Calculated properties

gaseous Ni(dmap)2, name: bis(1-dimethylamino-2-propoxo)nickel by G0W0@ωB97X-D3(BJ)//ωB97X-D3(BJ) (remark: not checked against measurements) => binding energy of occupied level 1 counted down from the HOMO, degenerate levels counted once 7.0 eV, binding energy of occupied level 2 counted down from the HOMO, degenerate levels counted once 7.5 eV, binding energy of occupied level 3 counted down from the HOMO, degenerate levels counted once 8.1 eV, binding energy of occupied level 4 counted down from the HOMO, degenerate levels counted once 8.4 eV, binding energy of occupied level 5 counted down from the HOMO, degenerate levels counted once 8.8 eV, binding energy of occupied level 6 counted down from the HOMO, degenerate levels counted once 8.9 eV
alpha-Al2O3 (R-3c), Cl on O's site next to La on Al's site, charge 0, spin 1/2, about C1 symmetry, nucleus: O with 4 Al at 1.80 to 1.99 Å, 3.34 Å from the atom with the most spin by hybrid DFT (HSE06) (remark: this charge is never the stable one) => smallest-magnitude principal value of the ¹⁷O hyperfine tensor -169 MHz, ¹⁷O A-tensor eigenvalue of intermediate magnitude -169 MHz, ¹⁷O A-tensor eigenvalue of largest magnitude -195 MHz, core-polarization contribution to the ¹⁷O isotropic hyperfine coupling constant 3.83 MHz
2H-AlN, Si<sub>Al</sub>-Ga<sub>Al</sub>, charge +1, atom: Si with 4 N at 1.77 to 1.78 Å, part of the defect by DFT (r2SCAN) => Si Bader charge q (ground state) 3.05 e
amorphous InGaO_x (In/Ga = 2/1), Ga atom (bonded to 6 O; 3.61 Å from the defect) at interstitial H (charge +1; as a hydroxyl; nearest metals In at 2.4 Å, In at 2.4 Å, In at 3.0 Å, Ga at 3.1 Å and Ga at 3.1 Å) by LAK on r2SCAN geometries (remark: such values missed their lab check; a learned potential made the glass) => C_Q (e²qQ/h) of ⁷¹Ga 9.3 MHz
gas-phase dissociative electron attachment e⁻ + SbMe2(NEtMe) → SbMe2 + NEtMe⁻ by r2SCAN-D4//ωB97X-D3(BJ) (remark: not checked against measurements) => 0 K thermochemical threshold energy 1.45 eV
hafnon (HfSiO<sub>4</sub>), Y<sub>Hf</sub> defect, charge 0, spin 1/2, about C1 symmetry, nucleus: Si with 4 O at 1.61 to 1.66 Å, 2.91 Å from the atom with the most spin by DD-PBE0 on HSE06 geometries (remark: the defect's images may have set the spin's place; the isotropic part lacks core polarization) => isotropic hyperfine interaction with the ²⁹Si nucleus 12.8 MHz, b(²⁹Si) (A∥ = a + 2b) -0.54 MHz
single La interstitial in amorphous SiOₓ, x = 1.75, q = +1, mean over supercells by HSE06 on r2SCAN geometries (remark: not checked against measurements; the glass is a bond-switching model; a lower path may be missing) => effective migration barrier over 10 Å, measured from the lowest site 2.94 eV
amorphous InGaO_x (In/Ga = 1/5), O atom (bonded to 3 Ga; 3.11 Å from the defect) at interstitial H (charge -1; as a hydroxyl; nearest metals Ga at 2.4 Å, Ga at 2.6 Å, Ga at 2.7 Å, Ga at 2.7 Å and Ga at 2.8 Å) by DFT (r2SCAN) (remark: such values missed their lab check; a learned potential made the glass; metals trap two of the electrons, and in HSE06 such forms are almost never as stable as charge +1) => C_Q(¹⁷O) 5.49 MHz, asymmetry parameter η of the electric field gradient tensor 0.37